Simulation summary

crystal; space group; functional; mixing energy relative to Ba2MgAs2 and Sr2MgAs2 in the Cmc21 structure [meV/atom]
BaSrMgAs2; Cm; LDA; 8.034